Relaxed structures from a DFT study of Cl on C's site at the C core of the basal 90° Shockley partial in SiC (P63mc)

They can include metastable forms and reference structures, such as a clean host or a free molecule. Learned potentials proposed many of the starting structures, and made any amorphous part.

The defect in the dipole's cell (C447ClSi448, net moment 1 μB), relaxed in r2SCAN:
896
Lattice="19.5304 -20.1947 -1.4829 17.7455 20.1947 1.5496 0 0 12.3107" pbc="T T T"
Si 5.28 -2.268 -0.054
C 19.098 -17.97 -0.015
Si 20.888 -17.342 -0.013
C 20.981 -15.45 0.003
C 15.689 -15.424 -0.001
Si 17.459 -14.801 0.004
Si 22.769 -14.82 0.01
C 17.5 -12.907 0.02
C 22.814 -12.918 0.029
Si 15.735 -12.277 0.02
Si 21.039 -12.283 0.027
Si 26.388 -12.31 0.048
C 10.429 -10.414 0.025
C 15.737 -10.396 0.034
C 21.053 -10.39 0.041
Si 13.964 -9.781 0.033
Si 19.272 -9.758 0.041
Si 24.619 -9.743 0.049
C 8.648 -7.945 0.008
C 13.944 -7.901 0.047
Si 10.424 -7.357 0.035
C 31.812 -5.318 0.035
Si 6.909 -4.9 0.011
Si 28.18 -4.564 0.041
C 6.963 -3.017 -0.019
C 33.736 -2.813 0.009
C 28.171 -2.595 0.015
Si 31.964 -2.146 -0.002
C 26.399 -10.396 0.052
C 19.252 -7.863 0.055
C 24.617 -7.829 0.06
C 29.972 -7.825 0.053
Si 15.7 -7.259 0.054
Si 21.024 -7.228 0.06
Si 26.4 -7.171 0.062
C 10.414 -5.5 0.055
C 15.648 -5.376 0.073
C 20.971 -5.339 0.075
C 26.385 -5.254 0.072
Si 12.146 -4.814 0.072
Si 17.398 -4.727 0.077
Si 22.741 -4.689 0.081
C 12.076 -2.925 0.106
C 17.282 -2.835 0.095
C 22.621 -2.799 0.103
Si 10.315 -2.388 0.145
Si 15.49 -2.218 0.103
Si 20.798 -2.185 0.098
Si 26.219 -2.063 0.11
C 15.266 -0.333 0.129
C 20.573 -0.303 0.111
Si 7.141 0.342 0.079
Si 18.775 0.322 0.105
C 25.816 -0.221 0.233
Si 13.441 0.276 0.168
Si 24.04 0.365 0.152
C 9.869 -0.559 0.398
C 8.254 -0.563 1.153
C 29.64 -0.19 1.377
Si 18.236 -17.332 1.527
C 23.649 -15.462 1.55
C 18.327 -15.44 1.541
Si 14.83 -14.778 1.541
Si 20.105 -14.809 1.546
Si 7.768 -7.364 1.548
C 7.78 -5.505 1.539
C 4.409 -2.884 1.483
C 31.001 -2.759 1.547
Si 7.878 -2.4 1.483
Si 2.681 -2.219 1.483
Si 34.662 -2.185 1.544
Si 29.208 -2.037 1.524
C 2.861 -0.32 1.464
C 34.878 -0.292 1.516
Si 4.635 0.306 1.462
Si 36.67 0.333 1.525
Si 31.412 0.384 1.469
C 4.904 2.193 1.47
C 31.588 2.276 1.52
Si 6.738 2.817 1.497
Si 33.355 2.881 1.531
Si 28.165 3.013 1.537
C 6.807 4.698 1.512
C 12.205 9.776 1.549
Si 10.429 10.441 1.543
C 15.798 12.309 1.535
C 21.094 12.279 1.54
Si 17.579 12.929 1.534
Si 22.862 12.873 1.544
Si 12.24 12.977 1.532
C 17.64 14.823 1.516
C 22.89 14.753 1.527
Si 19.425 15.449 1.514
Si 14.094 15.486 1.513
C 19.547 17.349 1.488
Si 17.798 17.994 1.488
C 14.857 -12.893 1.556
C 20.151 -12.911 1.562
C 25.485 -12.936 1.583
Si 13.091 -12.274 1.557
Si 18.381 -12.281 1.562
Si 23.709 -12.287 1.573
C 13.088 -10.405 1.568
C 18.389 -10.393 1.576
C 23.725 -10.386 1.585
Si 11.314 -9.809 1.566
Si 16.614 -9.765 1.576
Si 21.942 -9.75 1.583
Si 27.291 -9.742 1.594
C 11.303 -7.943 1.573
C 16.591 -7.875 1.59
C 21.929 -7.85 1.596
C 27.296 -7.817 1.599
Si 13.058 -7.298 1.586
Si 18.355 -7.242 1.596
Si 23.708 -7.205 1.601
Si 29.079 -7.164 1.591
C 13.021 -5.422 1.607
C 18.298 -5.355 1.612
C 23.667 -5.31 1.616
C 29.093 -5.233 1.581
Si 9.544 -4.918 1.598
Si 14.758 -4.752 1.614
Si 20.058 -4.712 1.617
Si 30.922 -4.656 1.572
Si 25.447 -4.639 1.619
C 14.652 -2.858 1.638
C 19.938 -2.821 1.634
C 25.35 -2.745 1.647
Si 18.133 -2.2 1.634
Si 23.489 -2.151 1.645
C 17.925 -0.315 1.645
C 10.503 2.083 1.636
C 15.942 2.203 1.628
C 21.249 2.231 1.625
C 26.429 2.389 1.622
Si 12.309 2.769 1.627
Si 17.706 2.837 1.62
Si 22.991 2.874 1.625
C 12.235 4.67 1.592
C 17.616 4.727 1.598
C 22.922 4.762 1.6
C 28.179 4.869 1.551
Si 8.626 5.29 1.56
Si 14.023 5.331 1.591
Si 19.383 5.364 1.596
Si 24.667 5.426 1.591
Si 29.947 5.447 1.551
C 8.635 7.218 1.552
C 13.991 7.238 1.572
C 19.34 7.258 1.578
C 24.643 7.302 1.576
C 29.954 7.321 1.565
Si 12.204 7.864 1.564
Si 17.559 7.878 1.573
Si 22.871 7.891 1.576
Si 28.18 7.918 1.567
C 17.549 9.77 1.557
C 22.856 9.768 1.562
Si 15.775 10.407 1.551
Si 21.086 10.391 1.557
Si 26.399 10.378 1.566
C 9.548 -3.083 1.652
Si 12.87 -2.258 1.655
C 12.568 -0.378 1.727
C 23.206 -0.278 1.681
Si 16.118 0.309 1.655
Si 21.42 0.338 1.652
Si 10.694 0.186 1.845
Si 26.633 0.531 1.809
Si 7.455 0.22 2.813
C 5.583 -0.358 2.918
Si 28.816 0.541 2.886
C 6.995 -2.983 3.017
Si 5.313 -2.259 3.005
C 32.244 -0.262 3.018
Si 2.027 0.326 3.005
C 7.669 2.114 2.992
C 2.224 2.216 3.011
Si 4.029 2.842 3.013
C 16.891 17.362 3.033
C 19.095 -17.968 3.066
Si 20.885 -17.339 3.068
C 15.689 -15.424 3.077
C 20.979 -15.447 3.084
Si 17.459 -14.801 3.082
Si 22.767 -14.817 3.09
C 17.5 -12.907 3.098
C 22.813 -12.916 3.108
Si 15.735 -12.277 3.098
Si 21.038 -12.282 3.105
Si 26.389 -12.306 3.127
C 10.43 -10.416 3.102
C 15.737 -10.396 3.111
C 21.052 -10.389 3.119
C 26.399 -10.393 3.131
Si 13.964 -9.781 3.11
Si 19.272 -9.758 3.118
Si 24.619 -9.742 3.127
C 8.65 -7.955 3.088
C 13.943 -7.9 3.122
C 19.252 -7.863 3.132
C 24.617 -7.829 3.138
C 29.972 -7.824 3.131
Si 10.424 -7.36 3.113
Si 15.7 -7.259 3.13
Si 21.025 -7.228 3.137
Si 26.4 -7.171 3.14
C 10.413 -5.508 3.131
C 15.648 -5.375 3.148
C 31.812 -5.318 3.113
Si 6.927 -4.862 3.061
Si 12.144 -4.819 3.15
Si 28.18 -4.564 3.119
C 33.735 -2.813 3.088
C 28.171 -2.595 3.093
Si 31.964 -2.146 3.076
Si 34.03 0.348 3.052
C 34.204 2.239 3.069
C 29.008 2.398 3.059
Si 9.548 2.697 3.135
Si 30.762 2.939 3.064
C 9.525 4.627 3.114
C 14.937 4.711 3.135
C 20.278 4.739 3.139
C 25.546 4.831 3.131
C 30.813 4.817 3.086
Si 11.323 5.299 3.124
Si 5.919 5.351 3.052
Si 16.714 5.353 3.133
Si 22.034 5.38 3.135
Si 27.302 5.461 3.097
C 11.31 7.22 3.105
C 16.672 7.252 3.115
C 21.996 7.269 3.118
C 27.295 7.327 3.104
Si 9.531 7.869 3.092
Si 14.886 7.873 3.109
Si 20.221 7.881 3.115
Si 25.521 7.908 3.112
C 9.536 9.789 3.083
C 14.881 9.772 3.092
C 20.206 9.766 3.099
C 25.512 9.775 3.106
Si 13.104 10.417 3.086
Si 18.436 10.401 3.093
Si 23.737 10.38 3.101
C 13.125 12.328 3.073
C 18.453 12.297 3.076
C 23.738 12.257 3.086
Si 14.916 12.944 3.071
Si 20.227 12.912 3.076
C 14.973 14.839 3.055
C 20.278 14.803 3.059
Si 22.051 15.411 3.063
Si 16.771 15.464 3.053
C 20.971 -5.339 3.152
C 26.385 -5.254 3.15
Si 17.398 -4.727 3.153
Si 22.741 -4.689 3.159
C 12.084 -2.933 3.187
C 17.282 -2.835 3.17
C 22.622 -2.799 3.18
Si 10.324 -2.406 3.221
Si 15.489 -2.218 3.177
Si 20.8 -2.185 3.174
Si 26.219 -2.063 3.188
C 15.26 -0.333 3.198
C 20.577 -0.303 3.187
Si 13.433 0.278 3.237
Si 18.781 0.323 3.178
Si 24.04 0.365 3.23
C 13.249 2.171 3.173
C 18.609 2.216 3.161
C 23.864 2.26 3.169
Si 15.027 2.819 3.161
Si 20.362 2.851 3.16
Si 25.572 2.962 3.159
C 25.816 -0.221 3.311
C 9.893 -0.573 3.507
C 8.311 -0.566 4.188
Si 7.893 -2.399 4.532
C 2.915 -0.318 4.52
C 29.638 -0.19 4.455
Si 4.734 0.3 4.483
Si 31.411 0.384 4.547
C 4.927 2.189 4.533
Si 6.766 2.781 4.539
Si 18.235 -17.33 4.605
C 23.653 -15.467 4.624
C 18.326 -15.439 4.619
Si 14.83 -14.778 4.619
Si 20.103 -14.807 4.624
C 14.858 -12.894 4.634
C 20.15 -12.91 4.641
Si 13.091 -12.275 4.634
Si 18.381 -12.281 4.64
C 13.089 -10.406 4.646
Si 11.315 -9.81 4.643
Si 7.768 -7.357 4.62
C 7.78 -5.496 4.606
Si 30.922 -4.655 4.65
C 4.427 -2.878 4.551
C 31.001 -2.759 4.625
Si 2.699 -2.215 4.553
Si 34.66 -2.185 4.624
Si 29.208 -2.037 4.602
C 34.874 -0.292 4.597
Si 36.664 0.335 4.609
C 31.587 2.276 4.598
Si 33.354 2.881 4.609
Si 28.165 3.013 4.614
C 6.816 4.683 4.582
C 28.179 4.868 4.628
Si 8.628 5.293 4.637
Si 29.947 5.447 4.628
C 8.635 7.222 4.631
C 29.955 7.319 4.643
Si 12.206 7.867 4.642
Si 28.18 7.916 4.644
C 12.206 9.778 4.627
C 17.549 9.771 4.635
C 22.856 9.766 4.641
Si 10.429 10.442 4.621
Si 15.775 10.407 4.629
Si 21.087 10.392 4.635
Si 26.4 10.374 4.646
C 15.797 12.308 4.613
C 21.097 12.282 4.618
Si 17.578 12.929 4.612
Si 22.867 12.879 4.621
Si 12.24 12.977 4.61
C 17.637 14.822 4.596
C 22.902 14.76 4.602
Si 19.422 15.447 4.595
Si 14.094 15.486 4.592
C 19.539 17.345 4.574
Si 17.793 17.994 4.572
C 17.982 19.891 4.555
C 25.488 -12.942 4.66
Si 23.71 -12.289 4.651
C 18.389 -10.393 4.654
C 23.726 -10.387 4.663
Si 16.614 -9.765 4.653
Si 21.942 -9.751 4.661
Si 27.292 -9.741 4.672
C 11.305 -7.946 4.651
C 16.591 -7.876 4.667
C 21.929 -7.85 4.674
C 27.296 -7.817 4.677
Si 13.059 -7.301 4.663
Si 18.355 -7.242 4.672
Si 23.708 -7.205 4.679
Si 29.079 -7.164 4.669
C 13.024 -5.426 4.682
C 18.3 -5.356 4.688
C 23.667 -5.31 4.693
C 29.092 -5.233 4.659
Si 9.547 -4.922 4.673
Si 14.76 -4.753 4.691
Si 20.059 -4.712 4.694
Si 25.447 -4.639 4.697
C 9.559 -3.091 4.728
C 14.661 -2.86 4.714
C 19.94 -2.821 4.71
C 25.35 -2.745 4.724
Si 12.881 -2.26 4.732
Si 18.137 -2.201 4.708
Si 23.489 -2.151 4.723
C 17.934 -0.316 4.714
Si 16.133 0.31 4.72
Si 21.418 0.337 4.73
C 10.517 2.087 4.705
C 15.947 2.204 4.701
C 21.249 2.231 4.703
C 26.429 2.388 4.7
Si 12.318 2.773 4.702
Si 17.71 2.839 4.696
Si 22.99 2.874 4.703
C 12.24 4.674 4.668
C 17.618 4.728 4.675
C 22.922 4.762 4.678
Si 14.027 5.334 4.669
Si 19.384 5.365 4.674
Si 24.667 5.426 4.668
C 13.993 7.241 4.65
C 19.34 7.259 4.656
C 24.643 7.301 4.654
Si 17.56 7.879 4.651
Si 22.87 7.89 4.654
C 12.594 -0.376 4.801
C 23.205 -0.278 4.759
Si 10.726 0.188 4.935
Si 26.632 0.531 4.888
Si 7.494 0.211 5.81
C 5.62 -0.358 5.979
Si 28.815 0.541 5.964
C 19.099 -17.969 6.141
Si 20.89 -17.341 6.14
Si 6.934 -4.856 6.127
C 7.011 -2.977 6.087
Si 5.33 -2.254 6.07
C 32.242 -0.262 6.097
Si 2.058 0.324 6.065
Si 34.028 0.349 6.131
C 7.688 2.105 6.056
C 2.234 2.215 6.083
C 34.203 2.24 6.148
C 29.008 2.398 6.137
Si 4.042 2.835 6.075
Si 30.762 2.939 6.142
Si 5.926 5.341 6.12
Si 14.916 12.944 6.149
C 14.972 14.839 6.134
C 20.284 14.805 6.135
Si 22.061 15.417 6.133
Si 16.77 15.464 6.132
C 16.889 17.361 6.113
C 15.689 -15.423 6.155
C 20.981 -15.449 6.159
Si 17.458 -14.8 6.16
Si 22.77 -14.821 6.164
C 17.499 -12.907 6.176
C 22.814 -12.919 6.185
Si 15.735 -12.277 6.176
Si 21.039 -12.283 6.183
Si 26.39 -12.31 6.204
C 10.43 -10.416 6.18
C 15.738 -10.397 6.189
C 21.053 -10.39 6.196
C 26.4 -10.396 6.208
Si 13.965 -9.782 6.187
Si 19.272 -9.758 6.196
Si 24.62 -9.743 6.205
C 8.651 -7.953 6.163
C 13.945 -7.903 6.2
C 19.252 -7.863 6.21
C 24.617 -7.829 6.216
C 29.972 -7.824 6.209
Si 10.426 -7.362 6.189
Si 15.701 -7.261 6.207
Si 21.024 -7.228 6.215
Si 26.4 -7.171 6.218
C 10.418 -5.511 6.208
C 15.652 -5.378 6.224
C 20.971 -5.339 6.23
C 26.385 -5.254 6.228
C 31.811 -5.318 6.191
Si 12.15 -4.822 6.225
Si 17.401 -4.728 6.23
Si 22.741 -4.689 6.237
Si 28.18 -4.564 6.196
C 17.291 -2.837 6.246
C 33.734 -2.813 6.166
C 28.17 -2.595 6.171
Si 31.963 -2.146 6.154
C 13.266 2.174 6.242
C 18.607 2.216 6.24
C 23.864 2.26 6.247
Si 9.569 2.698 6.205
Si 15.035 2.823 6.236
Si 20.361 2.85 6.238
Si 25.572 2.962 6.237
C 9.531 4.629 6.188
C 14.943 4.714 6.212
C 20.277 4.739 6.217
C 25.546 4.83 6.209
C 30.813 4.817 6.164
Si 11.328 5.301 6.2
Si 16.716 5.355 6.21
Si 22.034 5.379 6.214
Si 27.302 5.461 6.175
C 11.312 7.222 6.183
C 16.673 7.254 6.192
C 21.996 7.268 6.196
C 27.295 7.326 6.182
Si 9.533 7.87 6.17
Si 14.887 7.874 6.187
Si 20.221 7.881 6.193
Si 25.521 7.907 6.191
C 9.537 9.79 6.161
C 14.882 9.773 6.17
C 20.207 9.767 6.177
C 25.511 9.772 6.185
Si 13.104 10.418 6.165
Si 18.437 10.401 6.171
Si 23.738 10.381 6.178
C 13.125 12.328 6.151
C 18.455 12.298 6.154
C 23.739 12.258 6.163
Si 20.229 12.914 6.153
C 12.098 -2.938 6.26
C 22.622 -2.799 6.258
Si 10.341 -2.407 6.285
Si 15.503 -2.219 6.251
Si 20.799 -2.185 6.252
Si 26.218 -2.063 6.266
C 15.301 -0.333 6.259
C 20.574 -0.303 6.265
Si 13.496 0.28 6.288
Si 18.777 0.322 6.257
Si 24.039 0.365 6.308
C 25.815 -0.221 6.389
C 9.929 -0.566 6.562
C 8.351 -0.563 7.223
C 29.637 -0.19 7.534
Si 4.746 0.298 7.537
C 4.437 -2.874 7.623
Si 7.92 -2.396 7.593
Si 2.705 -2.215 7.625
C 2.928 -0.318 7.592
Si 31.41 0.384 7.625
C 4.935 2.186 7.604
Si 6.771 2.784 7.593
C 19.549 17.348 7.646
Si 17.801 17.995 7.646
C 18.001 19.892 7.625
Si 18.237 -17.331 7.681
C 23.655 -15.471 7.699
C 18.327 -15.44 7.696
Si 14.83 -14.778 7.696
Si 20.105 -14.809 7.7
C 14.858 -12.893 7.712
C 20.151 -12.912 7.718
C 25.488 -12.947 7.736
Si 13.091 -12.275 7.712
Si 18.381 -12.281 7.718
Si 23.711 -12.291 7.728
C 13.089 -10.406 7.724
C 18.389 -10.394 7.731
C 23.726 -10.389 7.74
Si 11.315 -9.81 7.721
Si 16.614 -9.765 7.731
Si 21.942 -9.752 7.739
Si 27.292 -9.743 7.749
C 11.305 -7.946 7.729
C 16.59 -7.876 7.745
Si 7.77 -7.358 7.693
Si 13.061 -7.302 7.74
Si 29.079 -7.164 7.747
C 7.786 -5.496 7.676
C 29.092 -5.233 7.737
Si 9.556 -4.918 7.745
Si 30.922 -4.656 7.728
C 31 -2.759 7.703
Si 34.663 -2.185 7.699
Si 29.207 -2.037 7.68
C 34.879 -0.291 7.671
Si 36.673 0.334 7.679
C 31.587 2.276 7.676
Si 33.354 2.882 7.687
Si 28.164 3.013 7.692
C 6.823 4.678 7.657
C 12.249 4.679 7.745
C 28.179 4.868 7.706
Si 8.635 5.29 7.712
Si 14.03 5.336 7.746
Si 24.667 5.426 7.747
Si 29.947 5.447 7.706
C 8.637 7.219 7.708
C 13.995 7.242 7.728
C 19.34 7.259 7.734
C 24.643 7.301 7.733
C 29.955 7.32 7.72
Si 12.207 7.866 7.72
Si 17.56 7.879 7.729
Si 22.871 7.891 7.732
Si 28.18 7.917 7.722
C 12.206 9.778 7.705
C 17.55 9.771 7.713
C 22.856 9.767 7.719
Si 10.429 10.442 7.699
Si 15.775 10.407 7.707
Si 21.088 10.394 7.713
Si 26.4 10.375 7.722
C 15.798 12.309 7.691
C 21.099 12.283 7.695
Si 17.58 12.93 7.689
Si 22.87 12.882 7.696
Si 12.239 12.977 7.688
C 17.64 14.823 7.673
C 22.907 14.764 7.677
Si 19.426 15.449 7.669
Si 14.094 15.486 7.67
C 21.929 -7.85 7.752
C 27.296 -7.818 7.754
Si 18.355 -7.242 7.751
Si 23.708 -7.205 7.757
C 13.03 -5.431 7.757
C 18.299 -5.356 7.767
C 23.667 -5.31 7.771
Si 14.766 -4.756 7.767
Si 20.059 -4.712 7.772
Si 25.447 -4.639 7.775
C 9.574 -3.091 7.793
C 14.677 -2.866 7.788
C 19.939 -2.821 7.79
C 25.349 -2.745 7.802
Si 12.905 -2.263 7.801
Si 18.136 -2.202 7.789
Si 23.488 -2.151 7.801
C 12.694 -0.377 7.818
C 17.93 -0.317 7.798
C 23.204 -0.278 7.837
Si 16.125 0.307 7.805
Si 21.416 0.337 7.808
C 10.547 2.09 7.764
C 15.943 2.202 7.782
C 21.248 2.23 7.781
C 26.428 2.389 7.778
Si 12.329 2.779 7.772
Si 17.707 2.837 7.776
Si 22.99 2.873 7.781
C 17.617 4.727 7.754
C 22.921 4.762 7.756
Si 19.383 5.364 7.752
Si 10.87 0.186 7.945
Si 26.631 0.531 7.965
Si 7.509 0.284 8.722
C 5.643 -0.352 9.046
Si 28.814 0.541 9.043
Si 5.325 -2.248 9.144
Si 2.056 0.324 9.134
C 7.703 2.102 9.137
Si 4.043 2.832 9.148
C 19.1 -17.97 9.217
Si 20.891 -17.343 9.216
C 20.982 -15.451 9.236
C 15.689 -15.424 9.232
Si 17.459 -14.801 9.237
Si 22.77 -14.823 9.241
C 8.65 -7.945 9.242
Si 6.925 -4.881 9.184
C 7.013 -2.975 9.151
C 33.735 -2.813 9.243
C 28.17 -2.595 9.249
Si 31.964 -2.146 9.231
C 32.245 -0.262 9.173
Si 34.031 0.349 9.206
C 2.235 2.214 9.156
C 34.204 2.24 9.224
C 29.008 2.398 9.215
Si 30.762 2.939 9.22
C 30.813 4.817 9.242
Si 5.927 5.336 9.197
Si 9.533 7.867 9.248
C 9.537 9.787 9.238
C 14.882 9.772 9.249
Si 13.104 10.417 9.243
Si 18.437 10.402 9.249
C 13.125 12.328 9.229
C 18.456 12.299 9.231
C 23.74 12.261 9.24
Si 14.916 12.944 9.227
Si 20.231 12.915 9.23
C 14.973 14.84 9.211
C 20.286 14.807 9.211
Si 22.062 15.42 9.204
Si 16.771 15.464 9.208
C 16.892 17.362 9.188
C 17.5 -12.907 9.253
C 22.814 -12.921 9.261
Si 15.735 -12.277 9.253
Si 21.039 -12.283 9.26
Si 26.39 -12.312 9.28
C 10.429 -10.414 9.258
C 15.737 -10.396 9.267
C 21.053 -10.39 9.274
C 26.4 -10.397 9.285
Si 13.964 -9.781 9.266
Si 19.273 -9.759 9.274
Si 24.62 -9.744 9.282
C 13.944 -7.901 9.28
C 19.252 -7.864 9.288
C 24.617 -7.83 9.293
C 29.972 -7.825 9.286
Si 10.428 -7.36 9.266
Si 15.7 -7.26 9.287
Si 21.024 -7.228 9.293
Si 26.4 -7.171 9.295
C 10.424 -5.508 9.282
C 15.65 -5.377 9.306
C 20.97 -5.339 9.309
C 26.385 -5.254 9.306
C 31.812 -5.318 9.269
Si 12.161 -4.82 9.298
Si 17.399 -4.728 9.31
Si 22.741 -4.689 9.315
Si 28.179 -4.564 9.274
C 12.111 -2.953 9.33
C 17.287 -2.837 9.328
C 22.621 -2.799 9.336
Si 10.37 -2.343 9.318
Si 15.496 -2.221 9.334
Si 20.798 -2.185 9.331
Si 26.218 -2.063 9.343
C 20.572 -0.303 9.345
Si 18.775 0.322 9.338
C 13.25 2.166 9.329
C 18.606 2.215 9.319
C 23.864 2.26 9.324
Si 9.586 2.682 9.267
Si 15.026 2.816 9.318
Si 20.36 2.85 9.316
Si 25.572 2.962 9.315
C 9.534 4.618 9.262
C 14.939 4.71 9.291
C 20.277 4.739 9.295
C 25.546 4.831 9.286
Si 11.328 5.297 9.276
Si 16.714 5.353 9.289
Si 22.034 5.379 9.291
Si 27.301 5.461 9.253
C 11.312 7.219 9.26
C 16.672 7.252 9.27
C 21.996 7.269 9.274
C 27.295 7.327 9.26
Si 14.887 7.873 9.265
Si 20.221 7.881 9.27
Si 25.521 7.909 9.268
C 20.207 9.768 9.254
C 25.512 9.775 9.263
Si 23.738 10.382 9.255
C 10.215 -0.547 9.425
C 15.279 -0.336 9.356
Si 13.459 0.269 9.381
Si 24.038 0.365 9.386
C 25.814 -0.221 9.467
C 29.639 -0.19 10.611
Si 4.724 0.301 10.624
C 4.434 -2.868 10.7
Si 7.838 -2.751 10.743
Si 2.697 -2.215 10.701
Cl 8.025 -0.503 10.664
C 2.915 -0.319 10.664
C 34.88 -0.292 10.748
Si 31.412 0.384 10.702
C 4.926 2.181 10.684
Si 6.754 2.769 10.686
C 6.819 4.668 10.732
C 17.641 14.823 10.749
Si 19.427 15.449 10.745
Si 14.094 15.486 10.747
C 19.551 17.348 10.719
Si 17.802 17.995 10.72
C 18.001 19.891 10.698
Si 18.238 -17.332 10.758
C 23.653 -15.47 10.777
C 18.328 -15.441 10.774
Si 14.83 -14.778 10.774
Si 20.105 -14.81 10.778
C 14.857 -12.893 10.789
C 20.151 -12.912 10.795
C 25.487 -12.945 10.812
Si 13.091 -12.274 10.79
Si 18.381 -12.282 10.795
Si 23.71 -12.29 10.805
C 13.089 -10.405 10.802
C 18.389 -10.394 10.809
C 23.726 -10.388 10.817
Si 11.315 -9.808 10.799
Si 16.614 -9.765 10.809
Si 21.942 -9.752 10.816
Si 27.291 -9.743 10.827
C 11.304 -7.943 10.808
C 16.59 -7.876 10.824
C 21.929 -7.85 10.83
C 27.296 -7.818 10.832
Si 7.77 -7.349 10.775
Si 13.059 -7.299 10.821
Si 18.355 -7.242 10.829
Si 23.708 -7.205 10.834
Si 29.079 -7.165 10.824
C 7.784 -5.464 10.764
C 13.024 -5.426 10.843
C 18.298 -5.356 10.846
C 23.667 -5.31 10.849
C 29.092 -5.233 10.814
Si 9.579 -4.919 10.818
Si 14.76 -4.753 10.848
Si 30.922 -4.656 10.805
C 31.001 -2.759 10.78
Si 34.663 -2.185 10.776
Si 29.208 -2.037 10.757
Si 36.672 0.334 10.754
C 31.587 2.276 10.753
Si 33.355 2.881 10.764
Si 28.164 3.013 10.77
C 12.238 4.669 10.825
C 17.616 4.726 10.832
C 22.922 4.762 10.833
C 28.179 4.869 10.784
Si 8.631 5.28 10.786
Si 14.025 5.331 10.825
Si 19.382 5.364 10.83
Si 24.667 5.426 10.824
Si 29.947 5.447 10.784
C 8.636 7.212 10.785
C 13.992 7.238 10.806
C 19.34 7.258 10.811
C 24.643 7.302 10.81
C 29.954 7.321 10.798
Si 12.205 7.864 10.798
Si 17.56 7.878 10.807
Si 22.871 7.892 10.81
Si 28.18 7.918 10.8
C 12.205 9.776 10.783
C 17.55 9.771 10.79
C 22.857 9.769 10.797
Si 10.429 10.441 10.777
Si 15.775 10.407 10.785
Si 21.088 10.393 10.79
Si 26.399 10.379 10.801
C 15.798 12.309 10.768
C 21.098 12.284 10.773
Si 17.58 12.93 10.766
Si 22.868 12.88 10.773
Si 12.24 12.977 10.765
C 22.903 14.765 10.753
Si 20.058 -4.712 10.851
Si 25.447 -4.639 10.853
C 9.581 -3.055 10.86
C 14.661 -2.862 10.873
C 19.938 -2.821 10.868
C 25.349 -2.745 10.88
Si 12.881 -2.263 10.88
Si 18.133 -2.201 10.868
Si 23.488 -2.151 10.878
C 17.925 -0.316 10.879
C 23.204 -0.278 10.915
Si 16.118 0.307 10.89
Si 21.417 0.337 10.886
C 10.505 2.082 10.86
C 15.941 2.201 10.862
C 21.248 2.231 10.859
C 26.429 2.389 10.855
Si 12.311 2.766 10.859
Si 17.705 2.836 10.854
Si 22.99 2.874 10.859
C 12.618 -0.382 10.965
Si 10.751 0.18 10.973
Si 26.633 0.531 11.042
Si 28.816 0.541 12.119
C 5.449 -0.355 12.224
Si 2.046 0.322 12.218
C 2.232 2.212 12.236
Si 4.036 2.833 12.235
C 32.245 -0.262 12.251
Si 34.031 0.348 12.283
C 7.621 2.13 12.257
C 34.205 2.24 12.301
C 29.008 2.398 12.292
Si 30.762 2.939 12.297
C 9.518 4.61 12.346
C 30.813 4.817 12.319
Si 5.924 5.339 12.274
Si 27.301 5.462 12.331
C 11.308 7.215 12.338
C 16.671 7.252 12.348
C 27.295 7.328 12.337
Si 9.531 7.866 12.324
Si 14.885 7.872 12.342
Si 20.221 7.88 12.347
Si 25.521 7.909 12.346
C 9.536 9.787 12.315
C 14.881 9.771 12.326
C 20.206 9.767 12.331
C 25.512 9.776 12.34
Si 13.104 10.417 12.32
Si 18.437 10.401 12.326
Si 23.74 10.384 12.333
C 13.125 12.327 12.306
C 18.455 12.299 12.308
C 23.741 12.266 12.318
Si 14.916 12.944 12.304
Si 20.229 12.914 12.308
C 14.973 14.84 12.288
C 20.286 14.808 12.289
Si 22.062 15.417 12.287
Si 16.771 15.464 12.285
C 16.892 17.362 12.264
C 13.246 2.169 12.411
C 18.607 2.216 12.396
C 23.864 2.26 12.402
Si 9.549 2.675 12.37
Si 15.024 2.817 12.396
Si 20.361 2.85 12.394
Si 25.572 2.962 12.392
C 14.937 4.709 12.369
C 20.277 4.739 12.372
C 25.546 4.831 12.364
Si 11.32 5.291 12.355
Si 16.713 5.352 12.366
Si 22.034 5.379 12.369
C 21.996 7.269 12.351
C 17.995 19.89 13.775
